{"formula": "Ni9PtMn2", "sg": "Cmmm", "xc": "GGA-PBEsol", "average volume per atom [A^3/atom]": 11.1}
{"formula": "aluminium oxide (Al2O3)", "sg": "Pnnm", "case": "(010) face, 14.6 Å film", "lab value": "Al2O3 (phase not stated): electron affinity 1.35 eV", "xc": "GGA-PBE", "CBM depth below vacuum [eV]": 4.20}
{"formula": "SnTiSe", "sg": "P3m1", "case": "(11-20) face, 5.0 Å film", "xc": "GGA-PBEsol", "surface formation energy [J m-2]": 0.80}
{"formula": "rock salt magnesium selenide", "case": "(001) face, 13.6 Å film", "xc": "HSE06@PBE", "CBM depth below vacuum [eV]": 3.14}
{"formula": "wurtzite lithium fluoride", "sg": "P63mc", "case": "O_F, 1 in 18", "xc": "r²SCAN", "total spin magnetic moment of the cell [μB]": 1, "max. atomic spin moment m_s [μB]": 0.725}
{"formula": "CdSnSeTe", "sg": "R3m", "xc": "GGA-PBEsol", "electronic density of states near the Fermi level (within about 0.4 eV) [states/eV per atom]": 0.206}
{"formula": "half-Heusler NiDySb", "xc": "LDA+U", "magnetic moment per atom [μ_B/atom]": 1.66}
{"formula": "antifluorite magnesium silicide", "case": "(110) face, 6.7 Å film", "xc": "SCAN", "remark": "doubtful: it includes the strain energy of another functional's geometry", "surface formation energy [J m-2]": 0.98}
{"formula": "K2MnF4", "sg": "I4/mmm", "case": "(001) surface, 19.7 Å film", "xc": "GGA-PBEsol", "average distance from each atom to its closest neighbor [Å]": 2.243, "vertical distance between the film's topmost and bottommost nuclei [Å]": 17.27, "shortest interatomic distance d_min [Å]": 2.069}
{"formula": "Ga2SeS", "sg": "P3m1", "xc": "PBE+D3", "calculated band-gap energy [eV]": 1.07}
{"formula": "Al2CuSiN4", "sg": "P-6m2", "case": "(11-20) face, 4.7 Å film", "xc": "GGA-PBE", "electronic density of states near the Fermi level (within about 0.2 eV) [states/eV per atom]": 0.299}
{"formula": "WZ aluminum arsenide", "case": "(11-20) face, 8.1 Å film", "lab value": "bulk AlAs (F-43m): band gap 2.17 eV (298 K)", "xc": "GGA-PBE", "calculated band-gap energy [eV]": 1.74}
{"formula": "IrPt2Ni5Si8", "sg": "Pm", "case": "neutral Pt-on-Ni antisite (site 4 of 5), 32-atom cell", "xc": "r²SCAN", "electronic density of states near the Fermi level (within about 0.4 eV) [states/eV per atom]": 0.238}
{"formula": "CoAl", "sg": "P-6m2", "case": "(11-20) surface, 5.4 Å film", "xc": "LDA", "electronic density of states near the Fermi level (within about 0.2 eV) [states/eV per atom]": 0.980, "max. atomic spin moment m_s [μB]": 0.865}
{"formula": "Ir5CoAl6", "sg": "Cmmm", "case": "neutral Al-on-Ir antisite (site 3 of 3), 36-atom cell, from the pure elements", "xc": "r²SCAN", "remark": "doubtful: it includes the strain energy of another functional's geometry", "formation enthalpy [eV]": 2.40}
{"formula": "LiGe", "sg": "I41/a", "lab value": "a = 9.75, c = 5.78 Å, density 3.75 g/cm³", "xc": "GGA-PBE", "cell length a [Å]": 9.887, "c-axis lattice parameter [Å]": 5.763, "D_calc [g/cc]": 3.752, "average distance from each atom to its closest neighbor [Å]": 2.634, "shortest interatomic distance d_min [Å]": 2.576}